Simulation summary

Compound	Space group	System	Functional	Remark	Result	lab value
SiO2	I4/mmm	-	PBEsol	-	calculated energy band gap 5.52 eV	SiO2 (phase not stated): band gap = 9.0 eV (300 K)
Li4ClI3	P3m1	-	MACE-MPA-0+D3(BJ) (machine-learned potential)	-	lowest zone-center optical phonon frequency (negative if imaginary) 22.03 cm-1	-
Li2TaSbO6	R-3	-	HSE06@PBE	-	calculated energy band gap 4.67 eV	-
AlB2N3	Amm2	at 3 GPa	LDA	-	cell volume per atom 9.0 Å³/atom	-
NaNi2BiO4	P4/nmm	-	PBE+U	-	formation energy -1.30 eV/atom	-
MoCr2BiO8	C2/m	-	PBE+U	-	formation energy -1.93 eV/atom	-
RuCo4Ni2	Cm	+1.6% biaxial strain in the (010) plane, other dimensions held	PET-OMat-S (machine-learned potential)	-	strain energy 7.753 meV atom⁻¹; mean in-plane stress σ_∥ (positive = tensile) 6.707 GPa	-
TiAl4	R-3m	-	PBE	-	ρ × λ parallel to the c axis 25.08 10⁻¹⁶ Ω m²	-
YIn2AlN4	Pm	-	PBEsol	-	average nearest-neighbor distance at the 4-coordinate In site 2.154 angstrom	-
Na3OCl	Pm-3m	-	PBE+D3	-	m_e* 0.36 mₑ	-
RuCoNiSi6	P3m1	-0.75% biaxial strain in the (0001) plane	LDA	-	cell volume per atom 13.0 Å³/atom	-
W3MoS2Se6	P3m1	-1.2% uniaxial strain along [11-20]	rev-vdW-DF2	-	m_h* (harmonic average over directions) 1.028 mₑ	-
SrBaTi2O6	Amm2	-	r2SCAN	doubtful	mean nearest-neighbour (NN) spacing 2.061 angstrom	-
NbVWS8	Cm	-	PBEsol	-	cell volume per atom 26.7 Å³/atom	-
Zn2HfSiO6	P21/c	-	HSE06@PBE	-	calculated energy band gap 5.15 eV	-
C15 TaV2	Fd-3m	-	PET-OMat-S (machine-learned potential)	-	formation energy -0.12 eV/atom	-